Task: estimate the DD-RSH-CAM result for a hydrogen interstitial in InN.
Answer: shortest H–N separation, defect charge +1 1.02 Å